DFT results

A two-dimensional (2D) nanosheet of NbSe4SnTa2Te4 was studied in DFT (PBE), where its formation enthalpy equals -0.41 eV per atom. monoclinic AlAs3GaIn2N in Pm, monoclinic was studied in DFT (PBE), where its mean nearest-neighbour (NN) separation for nitrogen equals 1.894 angstrom and its mean nearest-neighbour (NN) separation for arsenic equals 2.465 angstrom. Within DFT (PBEsol), the (110) surface of GaAlP2 in I-42d (5.8 Å film) is found to have a mean distance to the closest neighbouring atom of 2.338 angstrom, a slab thickness between the outermost nuclei of 4.261 angstrom and a shortest interatomic distance d_min of 2.317 angstrom. Within SCAN, an Ag_{Pt} center in orthorhombic As2PdPtSr in Cmme, orthorhombic (1 in 6) is found to have a near-Fermi-level density of states (DOS, window half-width ≈ 0.4 eV) of 0.435 states/eV per atom. A two-dimensional (2D) nanosheet of AsBi2SbSe3Te3 was studied in hybrid DFT (HSE06) (remark: doubtful), where its E_vac − E_CBM equals 4.58 eV. Within r2SCAN+rVV10, a two-dimensional (2D) nanosheet of monoclinic C2CoN2S2 in C2/m, monoclinic (1 layer) is found to have a net magnetic moment μ of 0.43 μ_B/atom. Within DFT (PBE), a S_{P} center (site 1 of 2) in trigonal Al6NP5 in P31m, trigonal (1 in 15) (remark: doubtful: it includes the strain energy of another functional's geometry) is found to have a substitutional energy of 0.04 eV. Within DFT (PBEsol), AuCu I(110) (10.1 Å film) is found to have a near-Fermi-level density of states (DOS, window half-width ≈ 0.2 eV) of 0.304 states/eV per atom.